DFT results

r2SCAN+rVV10 run on free-standing (111) slab of polar orthorhombic (Pca21) HfO2 with 2 cation layers, polar along c, each face carrying 4 H2O per 45 Å² cell, with 1 H⁺ fewer on the positive face and 1 more on the negative face (remark: not checked against measurements; some molecules are loosely bound and turn easily; sensitive to the arrangement of H; the k-mesh can miss a band edge) finished: surface ionization energy at the positive end of the polarization = 6.18 eV, ionization potential (IP) of the negative polar face = 5.16 eV
r2SCAN+rVV10 run on free-standing (101) slab of polar orthorhombic (Pca21) ZrO2 with 8 cation layers, polar c axis, F⁻ adsorption on the positive face and F-for-O substitution on the negative face, 1 of each per 37 Å² surface cell (remark: not checked against measurements; the k-mesh can miss a band edge) finished: surface ionization energy at the positive end of the polarization = 6.79 eV, ionization potential (IP) of the negative polar face = 7.47 eV, EA (positive polar face) = 2.64 eV, electron affinity (EA) on the face with negative polarisation charge = 3.32 eV, calculated band gap (counting any surface states) = 4.15 eV
HSE06 on r2SCAN+rVV10 geometries run on a free-standing (010) film of 6 cation layers cut from monoclinic (P21/c) Hf0.5Zr0.5O2, Hf and Zr in alternate planes, 2×1 cell, bare (remark: not checked against measurements; the k-mesh can miss a band edge) finished: VBM depth below the mean vacuum level of the two faces = 9.02 eV, mean electron affinity of the two faces = 3.77 eV, calculated band gap (counting any surface states) = 5.24 eV